First-principles data

* clean (1̄11)-oriented monoclinic ZrO₂ surface, N atom (bonded to 2 H and N, and to Zr of the surface) of intact adsorbed N2H4, at a coverage of 0.75/nm²: r2SCAN ΔSCF on r2SCAN+rVV10 geometries (remark: not checked against measurements) N 1s binding energy shift relative to N bonded to 2 H and N in gas-phase N₂H₄ 0.88 eV, N 1s BE shift due to initial-state effects (ref. N bound to 2 H and N in N₂H₄ vapour) 2.80 eV, core-hole screening contribution to the N 1s binding energy shift with respect to N bound to 2 H and another N in gaseous N₂H₄ -1.92 eV
* GeH₄ adsorbed on the clean Cu(100) surface, coverage 0.99 per nm², reacted: split into GeH3 (on Cu) and H (on Cu), 1 Ge-H bond opened: r2SCAN+rVV10 (remark: this method missed its lab check) reactive adsorption energy from the gas (negative if exothermic) -1.52 eV
* rhombohedral bismuth telluride, Sn_{Bi}: r2SCAN+rVV10 Q_Bader(Sn), q = 0 0.71 e, Q_Bader(Sn), q = -1 0.65 e
* C at the [11̄0] Σ11 (332) symmetric tilt grain boundary in bcc W, 0.94 nm² per solute atom: r2SCAN (remark: not checked against measurements) free-surface segregation energy from an interstitial site in bulk W (negative if bound), solute left where the cleavage finds it -2.10 eV
* amorphous In-Zn-O with In:Zn = 1:5, Zn atom (bonded to 4 O; 3.09 Å from the defect) at an O vacancy holding two H (charge 0; as two H on metals; the missing O was bonded to 4 Zn; nearest metals Zn at 1.7 Å, Zn at 2.0 Å, Zn at 2.1 Å, Zn at 2.6 Å and In at 3.1 Å): HSE06 on r2SCAN geometries (remark: such values missed their lab check; a learned potential made the glass) ⁶⁷Zn quadrupolar coupling constant C_Q 18.4 MHz
* a-GeS₂, reaction S-S + HBr → S-Br + H-S of one molecule with one S-S bond, at one 2.06 Å bond picked for a low transition state, with the attacked S bonded to 1 S and 1 Ge, and the leaving S to 2 S at an angle of 107° to the bond: PBE0-D3(BJ) on r2SCAN+rVV10 geometries (remark: a learned potential made the glass) theoretical band gap at Γ of the host cell before the molecule is added 3.29 eV, theoretical Γ-point band gap of the supercell in the pre-reaction complex 3.23 eV, theoretical E_g (supercell, Γ, product state) 3.28 eV
* m-HfO₂(1̄11) fluorinated to 18.3 F atoms/nm², one impact of a neutral 25 eV He atom, perpendicular incidence, path 1.14 Å from F lying 1.0 Å above the top and 1.30 Å from Hf lying 0.5 Å below the top, slab temperature 0 K: PBEsol on r2SCAN geometries (remark: not checked against measurements; the slab is thin for this impact; one trajectory, not a mean) net reaction energy of the He impact, relaxed slab with He and all ejecta at rest, against the untouched slab and free projectile 1.71 eV
* wurtzite zinc oxide, (Ag_{Zn} + Hᵢ) complex, charge +1, spin 1/2, about Cs symmetry, nucleus: Zn with 4 O at 1.94 to 2.01 Å, 3.03 Å from the atom with the most spin, mean of 2 alike: DD-PBE0 on HSE06 geometries (remark: sensitive to the k-mesh; the sign means little, as η is near 1) eQV_zz/h (⁶⁷Zn) 9.74 MHz
* vacancy-compensated Sr-doped Pca2₁ Hf₀.₅Zr₀.₅O₂, Sr on 6.25% of cation sites and vacancies on 3.12% of O sites, epitaxially strained to the (001) plane of the polar phase at 0% biaxial strain, in its own lowest-energy orientation, single Hf₁₅Zr₁₅Sr₂O₆₂ SQS: HSE06 on r2SCAN+rVV10 geometries (remark: not checked against measurements) total energy relative to the ferroelectric orthorhombic (Pca2_1) film 0.0 meV per formula unit
* initially bare GaAs(110), after adsorbing 13.3 H per nm², removal of one surface atom as AsH3(g), 1.35 nm² cell: rev-vdW-DF2//r2SCAN+rVV10 (remark: not checked against measurements; a rebuilt layer, which a real surface needn't reach; an upper bound) energy required for removal at the least strongly held site found, any ligands being taken from the surface 0.25 eV
* H/c-TaN(100) (cubic phase) with 1.3 H atoms nm⁻² adsorbed on the originally clean surface, reaction H(g) → H(surface), lateral cell area of 0.77 nm²: RPBE//r2SCAN+rVV10 (remark: not checked against measurements; the starting surface has a lower form) integral reaction energy at this coverage, averaged from zero coverage -2.54 eV
* a-In–Ga–Zn–O with cation ratio In:Ga:Zn = 5:1:6, O atom (bonded to 1 In and 3 Zn; 3.81 Å from the defect) at an O vacancy (charge +2; the missing O was bonded to 1 In, 1 Ga and 2 Zn; nearest metals Zn at 1.9 Å, Zn at 2.2 Å, Ga at 2.4 Å, In at 2.6 Å and Zn at 3.1 Å): r2SCAN (remark: such values missed their lab check; a learned potential made the glass) ¹⁷O QCC (C_Q) 1.60 MHz, quadrupolar asymmetry parameter η_Q 0.89
* SiO2 on Si0.75Ge0.25(001) strained to Si, Si atom (bonded to 3 Si at 2.38 to 2.41 Å; 0.0 Å from the defect's centre; 0.5 Å into the Si0.75Ge0.25 from the interface) at a Si dangling bond (backed by three Si) (charge -1; 0.5 Å into the Si0.75Ge0.25 from the interface) in a stack: r2SCAN ΔSCF on HSE06 geometries (remark: atoms' shifts narrowly missed their lab check; one small model of the interface; the alloy is an ordered stand-in; the frozen core made Si's shifts 12% too large in test molecules) Si 2p binding energy shift with respect to the same atom without the defect -1.51 eV
* bare (111)-oriented palladium surface, reacted GaMe3 (split into CH3Ga (on Pd) and 2 × CH3 (on Pd)), at a coverage of 0.95/nm²: r2SCAN on r2SCAN+rVV10 geometries (remark: other products may be lower) Φ (with adsorbate) 4.59 eV
* amorphous In-Ga-O with In:Ga = 1:2, Ga atom (bonded to 4 O at 1.85 to 1.86 Å), quenched, defect-free, sample ID 6: r2SCAN (remark: such values missed their lab check; a learned potential made the glass; the sign means little, as η is near 1) NQCC C_Q for Ga-71 -12.2 MHz, quadrupolar asymmetry parameter η_Q 0.94
* hydroxyl-covered (0001) face of alpha-Al₂O₃ with 15.3 bridged OH groups/nm², band of the antisymmetric Si-C stretch of CH3 bonded to Si (mixed with the Al-O stretch of OH bonded to two Al; 2 modes per cell) at the reacting site before the step O-SiMe3* + Al2Me6 → O-Al2Me5* + SiMe4 (earlier: SiMe3(NMe2) binds at O-H and loses NMe2 as HNMe2), lateral cell size 1.4 nm²: rev-vdW-DF2 (remark: such values missed their lab check in r2SCAN+rVV10) intensity-weighted ⟨ν̃_harm⟩ 648 cm-1